[r2SCAN] tetragonal ZnNb₅ (P4/mmm, #123): plasma energy ħω_p = 5.47 eV, RMS Fermi velocity = 4.55 ×10⁵ m/s, λ × ρ_0 = 8.13 ×10⁻¹⁶ Ω m², minimum plasma frequency = 4.21 eV, largest principal plasma frequency = 6.00 eV, ρλ along the most favorable axis = 6.77 ×10⁻¹⁶ Ω m²
[r2SCAN] tetragonal MgPr₂Ge₂ (P4/mbm, #127): plasma energy ħω_p = 2.47 eV, RMS Fermi velocity = 4.11 ×10⁵ m/s, λ × ρ_0 = 34.7 ×10⁻¹⁶ Ω m², minimum plasma frequency = 2.24 eV, largest principal plasma frequency = 2.88 eV, ρλ along the most favorable axis = 26.6 ×10⁻¹⁶ Ω m²
[r2SCAN+rVV10] Sc2SnTe (I41/amd): plasma energy ħω_p = 2.30 eV, RMS Fermi velocity = 5.46 ×10⁵ m/s, λ × ρ_0 = 52.1 ×10⁻¹⁶ Ω m², minimum plasma frequency = 2.25 eV, largest principal plasma frequency = 2.40 eV, ρλ along the most favorable axis = 47.1 ×10⁻¹⁶ Ω m²
[r2SCAN] Mg4AgGa (C2/m): plasma energy ħω_p = 7.35 eV, RMS Fermi velocity = 11.4 ×10⁵ m/s, λ × ρ_0 = 10.9 ×10⁻¹⁶ Ω m², minimum plasma frequency = 7.20 eV, largest principal plasma frequency = 7.58 eV, ρλ along the most favorable axis = 10.3 ×10⁻¹⁶ Ω m²
[r2SCAN+U] Cs2Mn3PuF12 (C2/m): plasma energy ħω_p = 0.89 eV, RMS Fermi velocity = 0.99 ×10⁵ m/s, λ × ρ_0 = 121 ×10⁻¹⁶ Ω m², minimum plasma frequency = 0.06 eV, largest principal plasma frequency = 1.11 eV, ρλ along the most favorable axis = 82.0 ×10⁻¹⁶ Ω m²
[r2SCAN] tetragonal AlNi₇As₂ (I4/mmm, #139): plasma energy ħω_p = 4.39 eV, RMS Fermi velocity = 5.30 ×10⁵ m/s, λ × ρ_0 = 14.3 ×10⁻¹⁶ Ω m², minimum plasma frequency = 4.13 eV, largest principal plasma frequency = 4.86 eV, ρλ along the most favorable axis = 12.6 ×10⁻¹⁶ Ω m²
[r2SCAN] monoclinic Cu₅Ca₄Si₃ (Cm, #8): plasma energy ħω_p = 2.60 eV, RMS Fermi velocity = 3.95 ×10⁵ m/s, λ × ρ_0 = 36.2 ×10⁻¹⁶ Ω m², minimum plasma frequency = 1.72 eV, largest principal plasma frequency = 3.34 eV, ρλ along the most favorable axis = 22.4 ×10⁻¹⁶ Ω m²
[r2SCAN] tetragonal ordered BaMg₀.₅Zn₀.₅ (P4/mmm, #123): plasma energy ħω_p = 3.80 eV, RMS Fermi velocity = 5.45 ×10⁵ m/s, λ × ρ_0 = 19.1 ×10⁻¹⁶ Ω m², minimum plasma frequency = 3.12 eV, largest principal plasma frequency = 4.10 eV, ρλ along the most favorable axis = 16.7 ×10⁻¹⁶ Ω m²
[r2SCAN] hexagonal NiZr₂SiP (P6₃/mmc, #194): plasma energy ħω_p = 3.71 eV, RMS Fermi velocity = 4.25 ×10⁵ m/s, λ × ρ_0 = 15.4 ×10⁻¹⁶ Ω m², minimum plasma frequency = 3.47 eV, largest principal plasma frequency = 4.16 eV, ρλ along the most favorable axis = 13.1 ×10⁻¹⁶ Ω m²
[r2SCAN] cubic SnAuLaSr (F4̄3m, #216): plasma energy ħω_p = 0.48 eV, RMS Fermi velocity = 3.31 ×10⁵ m/s, λ × ρ_0 = 807 ×10⁻¹⁶ Ω m²
[r2SCAN] rhombohedral BiRh₃Mg₃ (R3̄m, #166): plasma energy ħω_p = 3.46 eV, RMS Fermi velocity = 3.99 ×10⁵ m/s, λ × ρ_0 = 18.7 ×10⁻¹⁶ Ω m², minimum plasma frequency = 3.42 eV, largest principal plasma frequency = 3.48 eV, ρλ along the most favorable axis = 17.2 ×10⁻¹⁶ Ω m²
[r2SCAN] YMg4Co (Pmma): plasma energy ħω_p = 3.15 eV, RMS Fermi velocity = 4.51 ×10⁵ m/s, λ × ρ_0 = 24.1 ×10⁻¹⁶ Ω m², minimum plasma frequency = 2.20 eV, largest principal plasma frequency = 3.83 eV, ρλ along the most favorable axis = 17.0 ×10⁻¹⁶ Ω m²
[r2SCAN] La2Ge3 (P-1): plasma energy ħω_p = 1.82 eV, RMS Fermi velocity = 2.72 ×10⁵ m/s, λ × ρ_0 = 43.2 ×10⁻¹⁶ Ω m², minimum plasma frequency = 1.48 eV, largest principal plasma frequency = 2.12 eV, ρλ along the most favorable axis = 32.3 ×10⁻¹⁶ Ω m²
[r2SCAN] Sc6Pd5Al (Cmmm): plasma energy ħω_p = 4.49 eV, RMS Fermi velocity = 4.68 ×10⁵ m/s, λ × ρ_0 = 12.0 ×10⁻¹⁶ Ω m², minimum plasma frequency = 4.21 eV, largest principal plasma frequency = 4.66 eV, ρλ along the most favorable axis = 11.1 ×10⁻¹⁶ Ω m²
[r2SCAN] tetragonal RhCaGeSi₂ (I4mm, #107): plasma energy ħω_p = 4.28 eV, RMS Fermi velocity = 5.78 ×10⁵ m/s, λ × ρ_0 = 16.6 ×10⁻¹⁶ Ω m², minimum plasma frequency = 4.17 eV, largest principal plasma frequency = 4.48 eV, ρλ along the most favorable axis = 16.0 ×10⁻¹⁶ Ω m²
[r2SCAN] monoclinic Ti₂Sc₄Ge₃C₃ (C2/c, #15): plasma energy ħω_p = 2.26 eV, RMS Fermi velocity = 2.77 ×10⁵ m/s, λ × ρ_0 = 29.8 ×10⁻¹⁶ Ω m², minimum plasma frequency = 0.95 eV, largest principal plasma frequency = 2.71 eV, ρλ along the most favorable axis = 21.4 ×10⁻¹⁶ Ω m²
[r2SCAN] tetragonal Ru₃Sm₂Si₅ (P4/mnc, #128): plasma energy ħω_p = 1.55 eV, RMS Fermi velocity = 2.56 ×10⁵ m/s, λ × ρ_0 = 55.6 ×10⁻¹⁶ Ω m², minimum plasma frequency = 1.42 eV, largest principal plasma frequency = 1.77 eV, ρλ along the most favorable axis = 44.0 ×10⁻¹⁶ Ω m²
[r2SCAN] tetragonal Zr₆HfMg (P4/mmm, #123): plasma energy ħω_p = 3.31 eV, RMS Fermi velocity = 2.81 ×10⁵ m/s, λ × ρ_0 = 13.5 ×10⁻¹⁶ Ω m², minimum plasma frequency = 2.62 eV, largest principal plasma frequency = 3.61 eV, ρλ along the most favorable axis = 11.3 ×10⁻¹⁶ Ω m²
[r2SCAN] Ca4AgCd3 (R-3m): plasma energy ħω_p = 5.07 eV, RMS Fermi velocity = 6.88 ×10⁵ m/s, λ × ρ_0 = 14.5 ×10⁻¹⁶ Ω m², minimum plasma frequency = 5.01 eV, largest principal plasma frequency = 5.19 eV, ρλ along the most favorable axis = 14.5 ×10⁻¹⁶ Ω m²
[r2SCAN] orthorhombic Ag₆Mg₅Sc (Immm, #71): plasma energy ħω_p = 5.23 eV, RMS Fermi velocity = 7.02 ×10⁵ m/s, λ × ρ_0 = 13.5 ×10⁻¹⁶ Ω m², minimum plasma frequency = 4.75 eV, largest principal plasma frequency = 5.50 eV, ρλ along the most favorable axis = 12.5 ×10⁻¹⁶ Ω m²
[r2SCAN] hexagonal Sn₃Au₇Gd₃ (P6₃/m, #176): plasma energy ħω_p = 2.93 eV, RMS Fermi velocity = 4.01 ×10⁵ m/s, λ × ρ_0 = 25.1 ×10⁻¹⁶ Ω m², minimum plasma frequency = 2.81 eV, largest principal plasma frequency = 2.99 eV, ρλ along the most favorable axis = 24.5 ×10⁻¹⁶ Ω m²
[r2SCAN] TaNi6Zn (P4/mmm): plasma energy ħω_p = 2.73 eV, RMS Fermi velocity = 2.45 ×10⁵ m/s, λ × ρ_0 = 21.4 ×10⁻¹⁶ Ω m², minimum plasma frequency = 2.26 eV, largest principal plasma frequency = 2.94 eV, ρλ along the most favorable axis = 19.7 ×10⁻¹⁶ Ω m²
[r2SCAN] monoclinic Ir₇Cr₃ (C2/m, #12): plasma energy ħω_p = 3.84 eV, RMS Fermi velocity = 3.46 ×10⁵ m/s, λ × ρ_0 = 12.9 ×10⁻¹⁶ Ω m², minimum plasma frequency = 2.86 eV, largest principal plasma frequency = 4.50 eV, ρλ along the most favorable axis = 9.84 ×10⁻¹⁶ Ω m²
[r2SCAN] tetragonal Ga₅CoTa (P4/mmm, #123): plasma energy ħω_p = 4.82 eV, RMS Fermi velocity = 6.04 ×10⁵ m/s, λ × ρ_0 = 14.1 ×10⁻¹⁶ Ω m², minimum plasma frequency = 3.13 eV, largest principal plasma frequency = 5.47 eV, ρλ along the most favorable axis = 11.2 ×10⁻¹⁶ Ω m²